First-principles data

r2SCAN meta-GGA gives a Ga atom (with a share of the trapped electrons; neighbours O at 1.89, 1.90 and 1.93 Å; nearest metal Ga at 2.52 Å; 4.05 Å from the defect) at an O vacancy holding one H (charge -1; as H on metal; the missing O was bonded to 3 Ga; nearest metals Ga at 2.0 Å, Ga at 2.0 Å, Ga at 2.6 Å, Ga at 2.7 Å and Ga at 3.0 Å) in Ga₂O₃ in the amorphous phase (remark: a learned potential made the glass; metals trap two of the electrons) a change in s-orbital occupation in the atomic sphere relative to the same atom in the defect-free structure of 0.10. rev-vdW-DF2 gives the reaction Al(C2H5)3* → Al(C2H5)2* + C2H5* on Al/Ni-terminated NiAl(110) precovered with 2.4 dmap per nm² (1.64 nm² cell, dmap: 1-dimethylamino-2-propoxide) (remark: this method missed its lab check on clean surfaces' barriers; it may split as it lands; the layer has a lower arrangement that the search missed; the saddle has no imaginary mode on a rigid slab) an activation barrier relative to the adsorbed reactant of 0.67 eV. r2SCAN meta-GGA predicts that ZrO₂ in space group Pca2₁ (No. 29) (on a (101) polar-phase template at -2% epitaxial strain, each phase in its own minimum-energy orientation) (remark: not checked against measurements) has a shortest lattice parameter of the pseudocubic cell of 4.970 angstrom, a pseudocubic lattice parameter bpc, with apc ≤ bpc ≤ cpc of 5.093 angstrom and a maximum pseudocubic lattice parameter of 5.284 angstrom. HSE06 hybrid DFT gives Ga on As's site next to a vacancy of As in zinc-blende GaAs [F-43m] (charge 0, spin 1/2, about C1 symmetry, nucleus: Ga with 4 Ga at 2.41 to 2.58 Å, part of the defect and with the most spin) (remark: the isotropic part lacks core polarization) a ⁶⁹Ga isotropic hyperfine coupling of -56.6 MHz and a ⁶⁹Ga anisotropic hyperfine parameter b (A∥ = a + 2b) of 72.7 MHz. r2SCAN meta-GGA gives an O atom (bonded to 2 Ga and 1 Zn; 3.42 Å from the defect) at an O vacancy (charge +2; the missing O was bonded to 2 Ga and 1 Zn; nearest metals Ga at 2.7 Å, Ga at 3.2 Å, Ga at 3.3 Å, Zn at 3.4 Å and Ga at 3.5 Å) in amorphous ternary oxide containing gallium and zinc in a mole ratio of 1 to 1 (remark: not checked against measurements; a learned potential made the glass; includes a lasting rearrangement of the glass; without the cell's charged background, about 0.2 eV higher per unit of positive charge; with the core hole its sign may differ) an initial-state O 1s core-level binding energy shift relative to the O average in the defect-free film of 0.14 eV and a defect-induced initial-state shift in the O 1s binding energy of the same atom of -0.22 eV. r²SCAN+rVV10 + harmonic transition-state theory on rescaled r²SCAN geometries and vibrations gives S migration by the interstitial mechanism in Mo2C [Pbcn] (at rest S takes a site of C and pushes that atom out, in the slowest direction, along [010]) (remark: not checked against measurements; the lowest interstitial has a host atom off its site, which may take a high barrier to reach; in the undisturbed crystal it would dissolve less, bind to vacancies more strongly and perhaps move faster; one saddle of the network is mostly a move of host atoms, with an assumed prefactor; most of the impurity would be trapped at vacancies, so a measured diffusivity would be lower; reaching this path from the most stable site may cost more) a log10 diffusivity (m²/s, T = 100 °C) of -41.3, a log10 diffusivity (m²/s, T = 400 °C) of -26.0, a log10 diffusivity (m²/s, T = 800 °C) of -18.9, a diffusion activation energy Q (from the slope of the Arrhenius plot at 400 °C) of 2.53 eV and a log10 of the diffusion pre-exponential factor D0 (m²/s) at 400 °C of -7.0. PBEsol ΔSCF on r²SCAN+rVV10 geometries predicts that a Si atom (bonded to 3 O and C) of intact adsorbed (3-aminopropyl)triethoxysilane on Ru(0001), with a full layer of H in fcc hollows (coverage 0.63 per nm²) (remark: its lab check passed, but had no case like this; at best metastable, as a reacted form is lower; the hole is probably overscreened in this small cell) has an EB(Si 2p3/2) (EF = 0, calibrated to one experimental line) of 101.78 eV. r²SCAN on r²SCAN+rVV10 geometries predicts that a surface Co atom (bonded to 9 Co, and to Cl and Ta of the adsorbate; 0.1 Å above the adsorbate-free surface's top heavy atom; one of 2 alike) beside intact adsorbed TaCl5 on bare Co(0001) (coverage 1.19 per nm²) has a ground-state q_Bader(Co) of 0.03 e, a Bader charge of Co with the core hole (hole charge included) of -0.05 e, a ground-state spin moment localized on Co of 1.70 μB and a local spin moment of Co in the presence of the core hole of 0.42 μB. r²SCAN+rVV10 on rev-vdW-DF2 geometries predicts that an ordered monolayer of the phosphonic acid C18H39O3P (R-PO(OH)2 → RPO3* + H2, R = octadecyl) on clean Ta(110) (remark: not checked against measurements; a small difference, which magnifies errors) has a reaction energy ΔEr per molecule inserted into the monolayer (from 3.72 to 4.35 molecules/nm², negative if downhill) of -2.8 eV and a reaction energy ΔEr per molecule inserted into the monolayer (from 4.35 to 5.21 molecules/nm², negative if downhill) of -5.0 eV. LAK on r²SCAN geometries gives an O atom (bonded to 3 Ga at 1.87 to 2.03 Å) in amorphous In-Ga oxide (In:Ga = 1:5) (defect-free, quenched sample 8) (remark: such values missed their lab check; a learned potential made the glass) a ¹⁷O quadrupolar coupling constant C_Q of 2.85 MHz. r²SCAN+rVV10 gives a wurtzite ZnO(0001) film sandwiched between N-terminated TiN(111) electrodes under short-circuit conditions (8 cation planes thick, rock-salt TiN strained to fit the film, single domain, at the interface that the polarization points toward) (remark: not checked against measurements; an electrode reconstructed; an interface reacted) a number of contacts per unit area between film Zn and electrode N atoms of 11.1 per nm², a d_min(Zn_film–N_electrode) of 2.01 angstrom, an interatomic distance averaged over Zn(film)···N(electrode) contacts of 2.13 angstrom, a number of contacts per unit area between film Zn and electrode Ti atoms of 14.3 per nm², a d_min(Zn_film–Ti_electrode) of 2.99 angstrom and an interatomic distance averaged over Zn(film)···Ti(electrode) contacts of 3.14 angstrom. LAK on r²SCAN geometries predicts that an In atom (bonded to 5 O; to 6 O without the defect; 2.66 Å from the defect) at an O vacancy (charge 0; the missing O was bonded to 3 In and 1 Zn; nearest metals In at 1.8 Å, In at 2.0 Å, Zn at 2.5 Å, In at 2.7 Å and In at 3.5 Å) in amorphous ternary oxide containing indium and zinc in a mole ratio of 1 to 3 (remark: such values missed their lab check, which had only other elements; a learned potential made the glass; it may ionize in a larger cell) has a ¹¹⁵In quadrupolar coupling constant C_Q of 212 MHz. DFT (PBEsol) gives the 180° domain wall on (11-20) in R3c LiNbO3 (the Y wall, at -2% biaxial strain across the polar axis) (remark: not checked against measurements) a DW energy of 156.7 mJ/m², a domain-wall sideways-motion barrier per unit area (entire wall advancing one step) of 42.1 mJ/m² and a polarisation difference between the two domains separated by the wall of 169.0 μC cm⁻². DFT (PBEsol) predicts that W at the coincidence interface of Rh(111) with bcc Ta(110) (0.75 nm² of interface per solute atom, supercell with 6:5 surface cells, rotation angle 19.5°, in-plane strains in Ta of -0.4% and -2.4%) (remark: the same calculation in r2SCAN missed its lab check; an idealized interface, with no sites tried inside the Ta; the conductor would break within itself first) has a Rice-Wang change in work of separation per solute atom, solute on the Rh fracture surface (negative if embrittling) of -0.47 eV. HSE06 hybrid DFT predicts that Al on La's site next to N on O's site in hexagonal La2O3 [P-3m1] (charge +2, spin 1/2, on the O site with 4 La at a mean 2.39 Å, about C1 symmetry, nucleus: La with 7 O at 2.32 to 2.78 Å, 3.54 Å from the atom with the most spin) (remark: the isotropic part lacks core polarization) has a principal ¹³⁹La hyperfine coupling of smallest magnitude of 5.97 MHz, a principal ¹³⁹La hyperfine coupling of second-largest magnitude of 6.22 MHz and a principal ¹³⁹La hyperfine coupling of largest magnitude of 17.0 MHz. DD-PBE0 + transition-state theory with r²SCAN prefactors gives amorphous indium titanium oxide (In:Ti = 5:1 in atomic ratio) with interstitial hydrogen (avg. over sites) (remark: a learned potential made the glass; not checked against measurements; leaves out hops that are too fast for the theory, which lowers the mean) a lg(k/s⁻¹) of the lowest-barrier H⁺ hop to a different O at 100 °C, charge state +1 of 3.6, a lg(k/s⁻¹) of the lowest-barrier H⁺ hop to a different O at 250 °C, charge state +1 of 6.4 and a lg(k/s⁻¹) of the lowest-barrier H⁺ hop to a different O at 400 °C, charge state +1 of 8.0.